Computed values

## (010) monoclinic Ag₃Sn₄Se₈ surface [C2/m, monoclinic]
r2SCAN+rVV10 results
workfunction: 4.86 eV

## tetragonal CdIn₂GeN₄ [I4̄2m, tetragonal]
r2SCAN results
Wulff shape elongation: 1
Wulff shape flatness: 1.13
relative area of the most exposed facet family in the Wulff construction: 35 %
⟨γ⟩_Wulff: 1.61 J m⁻²
formation energy ΔEf for a 5 nm crystallite: 0.096 eV per atom
sphericity (Wulff construction): 0.93

## (221) cubic LiWRu₂ surface [Fm3̄m, cubic]
r2SCAN results
workfunction: 3.93 eV

## orthorhombic ScSi₃ [Cmcm, orthorhombic]
PBEsol results
density: 3.33 g cm⁻³
formation energy with respect to competing phases: 20 meV atom⁻¹
density of states at the Fermi level: 0.32 per eV per atom

## PdCu5 [Cmmm]
r2SCAN results
density: 9.72 g cm⁻³
formation energy with respect to competing phases: 2 meV atom⁻¹
E_coh: 3.99 eV per atom
density of states at the Fermi level: 0.29 per eV per atom

## tetragonal KLiS [P4/nmm, tetragonal]
HSE06 results
calculated band-gap energy: 4.26 eV

## tetragonal LiReO₂F₄ [P4̄2₁m, tetragonal]
r2SCAN+rVV10 results
density: 5.29 g cm⁻³
formation energy with respect to competing phases: -31 meV atom⁻¹
E_coh: 4.81 eV per atom

## Ir2NiSi [I4/mcm], (101) surface
r2SCAN results
γ_surf: 2.39 J m⁻²